[PBEsol] fergusonite yttrium orthoniobate in C2/c: relative energy vs. the P2/c polymorph = -0.28 meV/atom
[PBE] HfNbO4 in P-4m2: enthalpy of formation = -2.91 eV/atom